Compound; Symmetry; System; Theory; Hole conductivity effective mass (directional harmonic mean) [m0]; Strain-induced change in total energy [meV per atom]; Mean biaxial stress (tension positive) [GPa]; expt.
6H-SiC; P63mc; +1% biaxial strain in the (0001) plane; DFT-PBEsol; 0.615; 3.720; 5.719; SiC (6H, P63mc): hole mass = 1 m_e (p-type, Hall measurements)